Simulation summary

r2SCAN+U predicts that Y2NiRuO6 (P21/c) has an rms displacement of Ru along the a axis at 298 K of 0.057 angstrom, an rms displacement of Ru along the b axis at 298 K of 0.052 angstrom, a u_rms of Ru along c at 298 K of 0.056 angstrom, an rms displacement of O along the a axis at 298 K of 0.077 angstrom, an rms displacement of O along the b axis at 298 K of 0.075 angstrom and a u_rms of O along c at 298 K of 0.078 angstrom. r2SCAN predicts that Cu2MnIn (Fm-3m) has a Cu-projected mean phonon frequency of 131 cm^-1, a Mn-projected mean phonon frequency of 163 cm^-1 and an In-projected mean phonon frequency of 128 cm^-1. r2SCAN gives Sr2Cu2ZrSe5 (C2/m) a ΔHf of -1.48 eV per atom. r2SCAN predicts that Bi4V2O11 (Cm) (remark: signs depend on the cell's orientation) has a piezoelectric stress coefficient e31 of 0.70 C/m2, a piezoelectric stress coefficient e32 of 1.00 C/m2, a piezoelectric stress coefficient e33 of 2.24 C/m2 and a piezoelectric stress coefficient e35 of -0.68 C/m2. r2SCAN+U and r2SCAN predicts that LaCoSeO6 (P312) has a wavenumber of the most intense Raman band of 738 cm^-1, a strongest Raman peak area as % of total spectral area of 48, a scattering efficiency of the strongest Raman line of 530 ×10⁻⁹ per cm per sr, a differential Raman cross section per unit volume summed over all lines of 1100 ×10⁻⁹ per cm per sr and an orientationally averaged clamped-ion permittivity of 4.49. HSE06 + spin-orbit coupling predicts that p-type conduction in PtP2O6F2 (P-3) (remark: The holes are so heavy that they may hop rather than move in bands, which the calculation assumes) has a Seebeck coefficient α for a doping density of 1e+18/cm³ at 300 K of 844 uV/K, a Seebeck coefficient α for a doping density of 1e+19/cm³ at 300 K of 646 uV/K, a Seebeck coefficient α for a doping density of 1e+20/cm³ at 300 K of 448 uV/K and a Seebeck coefficient α for a doping density of 1e+21/cm³ at 300 K of 249 uV/K. r2SCAN+U gives NiPdV2O8 (P-3m1) (at a temperature of 600 K) a phonon thermal conductivity of 5.1 W/(m·K), a phonon thermal conductivity of the isotopically pure crystal of 5.1 W/(m·K), a κL at 100 nm grain size of 4.1 W/(m·K), a phonon thermal diffusivity Dph of 1.7 mm²/s, a constant-volume volumetric heat capacity ρc_v of 3.03 MJ/(m³ K) and an anharmonic phonon linewidth as a percentage of phonon frequency (weighted by heat capacity) of 3.2. r2SCAN gives Zn3Ta2O8 (C2/c) (at a temperature of 300 K) a third-order force as a percentage of the second-order force for classical thermal displacements of 17, a percent 4-phonon contribution to τ⁻¹ of heat-carrying phonons of 7 and a coherence contribution to lattice thermal conductivity in percent of 7.